DFT results

Q: What does DFT-PBEsol give for the band of the symmetric C-H stretch of CH3 bonded to Al (one mode per cell) at the reacting site after the step AlMe2* → AlMe* + Me* (earlier: AlMe3 monomer dissociates at its bond to Me) on adsorbate-free amorphous InGaZnO4 (cell covering 1.2 square nanometres) (remark: not checked against measurements; one small patch, and a learned potential made the glass; the product may have lower forms)?
A: The infrared intensity I_⊥ (per cell, field perpendicular to the surface plane) is 0.5 km/mol.

Q: What does rev-vdW-DF2 give for the band of the O-H stretch of OH bonded to Si (one mode per cell) at the reacting site before the step O-Ru(C5H5)(CO)2* + H2O → O-Ru(OH)(CO)2* + CpH (earlier: RuCpEt(CO)2 binds at O-H and loses Et as C2H6) on α-cristobalite SiO2(101) with a single-silanol density of 4.9 nm⁻² (cell covering 1.6 square nanometres) (remark: not checked against measurements)?
A: The infrared intensity I_⊥ (per cell, field perpendicular to the surface plane) is 2.5 km/mol.

Task: estimate the rev-vdW-DF2 result for the band of the umbrella of CH3 bonded to Mo and Si (mixed with the antisymmetric deformation of CH3 bonded to Mo and Si; 3 modes per cell) at the reacting site before the step Cl* + SiMe3* → SiMe3Cl (earlier: SiMe3Cl dissociates at its bond to Cl) on Mo(110) (clean) (cell covering 1.1 square nanometres) (remark: not checked against measurements).
Answer: infrared intensity I_⊥ (per cell, field perpendicular to the surface plane) 2.2 km/mol

Task: estimate the r²SCAN+rVV10 result for the band of the antisymmetric N-H stretch of weakly hydrogen-bonded NH2 bonded to Si (5 modes per cell) at the reacting site before the step Ru(dmbd)(CO)3 → Ru(dmbd)(CO)2* + CO (dmbd = 2,3-dimethylbutadiene) on (0001)-oriented β-Si3N4 with 6.0 NH2 and 6.0 NH surface species per nm² (cell covering 1.5 square nanometres) (remark: not checked against measurements).
Answer: infrared intensity I_⊥ (per cell, field perpendicular to the surface plane) 19 km/mol